{"formula": "diffusion of the pair of substitutional Si and a vacancy on Ru sites along the Σ5 (210)[001] symmetric tilt grain boundary in CsCl-type RuAl", "xc": "r2SCAN", "remark": "not checked against measurements", "ΔE_seg (reference: same defect in bulk RuAl, negative = segregation favored) [eV]": -2.86}
{"formula": "SiMe3(NMe2) adsorbed on hydroxylated MgO(111), with 13.1 bridging OH per nm²", "case": "coverage 1.09 per nm², intact", "xc": "RPBE-D3//r²SCAN+rVV10", "remark": "not checked against measurements", "adsorption energy (negative if bound) [eV]": -0.77}
{"formula": "hydroxylated h-La₂O₃(0001) slab carrying 10.0 OH groups per nm²", "case": "band of the bend of OH bonded to three La (mixed with the antisymmetric La-O stretch of OH bonded to three La; the 6th highest in wavenumber of 6 such; 6 modes per cell), 1.2 nm² cell", "xc": "r²SCAN+rVV10", "remark": "not checked against measurements; one of several forms of this termination", "integrated IR absorption intensity per cell, polarised along the surface normal [km/mol]": 17}
{"formula": "bare (101)-oriented anatase TiO₂ substrate", "case": "ordered monolayer of the phosphonic acid C7H9O3P (R-PO(OH)2 → RPO3H* + H*, R = benzyl, H* on a surface anion), 2.58 molecules per nm², 1 per cell", "xc": "BEEF-vdW on rev-vdW-DF2 geometries", "remark": "not checked against measurements; protons moved, so the layer isn't quite the equation's product", "reaction energy per molecule relative to the uncoated surface and gas-phase molecules (negative = favorable) [eV]": -1.94}
{"formula": "gas-phase protolysis Rh(C2H4)2Cp + CH3C(O)OH → Rh(CH3C(O)O)(C2H4)2 + CpH", "xc": "ωB97X-D3(BJ)", "internuclear separation of the reacting Rh–C bond in the first reactant [Å]": 2.20, "BO_Mayer(Rh–C) of the reacting bond in reactant 1": 1.83, "Hirshfeld charge of Rh in the first reactant [e]": 0.37, "H–O interatomic distance for the bond undergoing reaction in the second reactant [Å]": 0.97, "Mayer's bond order for the reacting hydrogen-oxygen bond in the second-listed reactant": 0.95}
{"formula": "β-Si₃N₄(0001) (6.0 OH/nm², 6.0 NH/nm²)", "case": "C atom (bonded to 3 H and Al; one of 2 alike) of intact adsorbed AlMe2(OiPr), coverage 0.67 per nm²", "xc": "PBEsol ΔSCF on r²SCAN+rVV10 geometries", "remark": "its lab check passed, but had no case like this; the surface is metastable, as it has a lower form", "EB(C 1s) (adsorbate-free surface E_vac = 0, calibrated to one experimental line) [eV]": 288.52}
{"formula": "holmium-doped tetragonal Hf₀.₅Zr₀.₅O₂ (space group P42/nmc) with Ho on 12.5% of its cation sites and compensating vacancies on 3.12% of its O sites", "case": "stress-free, one quasi-random Hf14Zr14Ho4O62 cell", "xc": "r²SCAN+rVV10", "average AIM (Bader) charge of Ho [e]": 2.22, "average AIM (Bader) charge of Hf [e]": 2.73, "average AIM (Bader) charge of Zr [e]": 2.69, "average AIM (Bader) charge of O [e]": -1.37}
{"formula": "amorphous phase of In-Ga-Zn-O with 2:3:1 cation stoichiometry", "case": "O atom (bonded to 2 In and 1 Ga; 2.66 Å from the defect) at an O vacancy holding one H (charge -1; as H on metal; the missing O was bonded to 2 In and 2 Ga; nearest metals Ga at 1.8 Å, In at 2.4 Å, Ga at 2.5 Å, In at 3.1 Å and In at 3.3 Å)", "xc": "LAK on r²SCAN geometries", "remark": "such values missed their lab check; a learned potential made the glass; it may ionize in a larger cell; metals trap two of the electrons, and in HSE06 such forms are almost never as stable as charge +1", "electric quadrupole coupling constant C_Q of the O-17 nucleus [MHz]": 5.56}
{"formula": "amorphous phase of In-Ga-Zn-O with 2:1:1 cation stoichiometry", "case": "O atom (bonded to 2 In, 1 Ga and 1 Zn; to 3 In and 1 Ga without the defect; 1.87 Å from the defect) at an O vacancy (charge 0; the missing O was bonded to 2 In, 1 Ga and 1 Zn; nearest metals Ga at 2.2 Å, Zn at 2.2 Å, In at 2.3 Å, In at 2.6 Å and In at 3.0 Å)", "xc": "r2SCAN", "remark": "such values missed their lab check; a learned potential made the glass; includes a lasting rearrangement of the glass", "electric quadrupole coupling constant C_Q of the O-17 nucleus [MHz]": 2.83, "asymmetry parameter η of the electric field gradient tensor": 0.84}
{"formula": "surface-bound CH₃N(CH₃)CH₂C(CH₃)O on aluminum-terminated NiAl(100)", "xc": "detailed balance with unit sticking on r²SCAN+rVV10//rev-vdW-DF2", "remark": "the same calculation in rev-vdW-DF2 missed its lab check on binding energies", "log10 of the desorption rate constant in s⁻¹ at 200 °C": -17.5, "log10 of the desorption rate constant in s⁻¹ at 300 °C": -10.9, "log10 of the desorption rate constant in s⁻¹ at 400 °C": -6.3}
{"formula": "bare Pt(111)", "case": "ordered monolayer of the thiol C12H23F3S (R-SH → RS* + ½ H2, R = 12,12,12-trifluorododecyl), 5 molecules per nm², 1 per cell", "xc": "BEEF-vdW on rev-vdW-DF2 geometries", "remark": "not checked against measurements", "reaction energy per molecule relative to the uncoated surface and gas-phase molecules (negative = favorable) [eV]": -1.61, "WF of the uncoated surface [eV]": 5.92}
{"formula": "amorphous phase of In-Ga-Zn-O with 1:1:4 cation stoichiometry", "case": "Zn atom (bonded to 5 O; to 4 O without the defect; 2.46 Å from the defect) at interstitial H (charge -1; as a hydroxyl; nearest metals Zn at 2.5 Å, Zn at 2.5 Å, In at 2.7 Å, Zn at 2.7 Å and Zn at 2.8 Å)", "xc": "LAK on r²SCAN geometries", "remark": "such values missed their lab check; a learned potential made the glass; metals trap two of the electrons, and in HSE06 such forms are almost never as stable as charge +1; includes a lasting rearrangement of the glass", "C_Q (e²qQ/h) of ⁶⁷Zn [MHz]": 5.5}